{"compound": "Zn2GeF8", "space_group": "C2/m", "method": "r2SCAN", "conduction-band effective mass [m_e]": 0.49}
{"compound": "SiP2O7 (silicon pyrophosphate)", "space_group": "#176", "method": "r2SCAN", "conduction-band effective mass [m_e]": 0.53}
{"compound": "TlAg2NiF8", "space_group": "#10", "method": "r2SCAN+U", "conduction-band effective mass [m_e]": 9.00}
{"compound": "Cs3Tl(SeO3)2", "space_group": "#164", "method": "r2SCAN", "conduction-band effective mass [m_e]": 0.73}
{"compound": "CaAgAs", "space_group": "#62", "method": "r2SCAN", "conduction-band effective mass [m_e]": 0.13}
{"compound": "Ca3Cr2Ti3O12", "space_group": "#230", "method": "r2SCAN+U", "conduction-band effective mass [m_e]": 5.50}
{"compound": "C15H13N3", "space_group": "P21", "method": "r2SCAN+rVV10", "conduction-band effective mass [m_e]": 4.20}
{"compound": "TeSe2", "space_group": "#4", "method": "r2SCAN+rVV10", "conduction-band effective mass [m_e]": 0.49}
{"compound": "Rb2AgNbS4", "space_group": "#70", "method": "r2SCAN+rVV10", "conduction-band effective mass [m_e]": 3.30}
{"compound": "KAcCu2H6", "space_group": "#15", "method": "r2SCAN", "conduction-band effective mass [m_e]": 0.61}
{"compound": "Sr2AlGeP", "space_group": "P21/m", "method": "r2SCAN+rVV10", "conduction-band effective mass [m_e]": 0.51}
{"compound": "Ba3TbInS6", "space_group": "#167", "method": "r2SCAN+rVV10", "conduction-band effective mass [m_e]": 0.68}
{"compound": "Ba3V4S13", "space_group": "#15", "method": "r2SCAN+rVV10", "conduction-band effective mass [m_e]": 17.00}
{"compound": "Li3CmS3", "space_group": "#148", "method": "r2SCAN", "conduction-band effective mass [m_e]": 11.00}
{"compound": "LuScO3 (lutetium scandate)", "space_group": "#62", "method": "r2SCAN", "conduction-band effective mass [m_e]": 2.60}
{"compound": "LaY2N3", "space_group": "#12", "method": "r2SCAN", "conduction-band effective mass [m_e]": 0.25}
{"compound": "ordered W0.25Mo0.75Se0.5S1.5", "space_group": "#187", "method": "r2SCAN+rVV10", "conduction-band effective mass [m_e]": 0.67}
{"compound": "SrPH", "space_group": "#160", "method": "r2SCAN", "conduction-band effective mass [m_e]": 0.41}
{"compound": "Cs2Si2Se5", "space_group": "#15", "method": "r2SCAN+rVV10", "conduction-band effective mass [m_e]": 0.79}
{"compound": "CeSiO4", "space_group": "I41/amd", "method": "r2SCAN", "conduction-band effective mass [m_e]": 37.00}
{"compound": "Au2ScO4", "space_group": "#15", "method": "r2SCAN", "conduction-band effective mass [m_e]": 3.20}
{"compound": "Rb2TiF5", "space_group": "#71", "method": "r2SCAN+U", "conduction-band effective mass [m_e]": 15.00}
{"compound": "K4AgMg3F12", "space_group": "#229", "method": "r2SCAN", "conduction-band effective mass [m_e]": 24.00}
{"compound": "GaOBr (gallium oxybromide)", "space_group": "#29", "method": "r2SCAN+rVV10", "conduction-band effective mass [m_e]": 0.38}